r2SCAN gives CaCuAu4Ga2 [R-3m] a width of hyperbolic range of 0.00 eV and a mean interband ε2 from 800 to 2500 nm of 34.

r²SCAN+rVV10 predicts that USr2Rb3Te6 [#12] has an energy above hull of 0.0 meV/atom, a cohesive energy of 3.75 eV/atom, a density of 4.98 g/cm³ and a formation energy with spin-orbit coupling of -1.470 eV/atom.

r²SCAN+U+rVV10 shifted to the HSE06 gap predicts that CoKRbBr4 [#11] has a refractive index at long wavelengths of 1.71, an electronic permittivity of 2.91, a refractive index at 589 nm of 1.74, a birefringence at long wavelengths of 0.009, a birefringence at 589 nm of 0.007 and a Abbe number of 32.

r2SCAN gives W4ZrHf [#216] a colour CIELAB (L*) of 81, a colour CIELAB (a*) of -1, a colour CIELAB (b*) of -2 and a colour CIELAB (C*) of 2.